γ-Nb4N3 in I4/mmm was studied in DFT (PBE), where its density of states within about 0.4 eV of the Fermi level equals 0.410 states/eV per atom. Within DFT (PBE), tetragonal Nb1 Ru2 Ti1 in P4/mmm (+1% biaxial strain in the (001) plane) (remark: doubtful) is found to have a density of states within about 0.4 eV of the Fermi level of 0.835 states/eV per atom. Cd_Ga in rhombohedral Ga1 In1 N1 Sb1 in R3m (1-in-7 replacement) was studied in rVV10, where its density of states within about 0.4 eV of the Fermi level equals 0.258 states/eV per atom. Neutral H_i in orthorhombic Mo1 N4 Nb1 Zr2 in Pmm2 (supercell of 32 atoms) was studied in DFT (PBE), where its density of states within about 0.4 eV of the Fermi level equals 0.338 states/eV per atom. Within DFT (r2SCAN), Cl_S (next to 4 Mo) in rhombohedral Mo6 S8 Sb1 in R-3 (12.5% Cl doping) (remark: doubtful: the average over energy may be far from the value at the Fermi level itself, and can even change the other way) is found to have a density of states within about 0.4 eV of the Fermi level of 0.129 states/eV per atom. Neutral V_Ti in hexagonal B1 Be1 Ti1 in P-6m2 (supercell of 24 atoms) was studied in DFT-LDA, where its density of states within about 0.4 eV of the Fermi level equals 0.493 states/eV per atom. Zn_Cu (next to 4 Co, 4 Cu and 4 Fe) in tetragonal Co3 Cu3 Fe2 in P4mm (8.33% Zn doping) was studied in DFT (r2SCAN), where its density of states within about 0.4 eV of the Fermi level equals 0.670 states/eV per atom, its spin polarisation near the Fermi level equals -60.71 %, its net spin moment of the cell equals 43.91 μB and its largest spin moment on one atom equals 2.933 μB. Within SCAN, La4Sn2Pb in I-42d is found to have a density of states within about 0.4 eV of the Fermi level of 0.545 states/eV per atom. Within DFT (PBEsol), triclinic C1 Ge6 Si7 in P1 is found to have a density of states within about 0.4 eV of the Fermi level of 0.073 states/eV per atom. Within DFT (PBE), Zn_Cu (site 1 of 2) in 4H-Cu in P63/mmc (6.25% Zn doping) is found to have a density of states within about 0.4 eV of the Fermi level of 0.290 states/eV per atom. Bi_Se (site 4 of 4) in trigonal Hf3 S6 Se4 Ta2 in P3m1 (1-in-12 replacement) was studied in rev-vdW-DF2, where its density of states within about 0.4 eV of the Fermi level equals 0.360 states/eV per atom. Within TPSS, neutral V_Re in hexagonal close-packed Re (supercell of 36 atoms) is found to have a density of states within about 0.4 eV of the Fermi level of 0.916 states/eV per atom.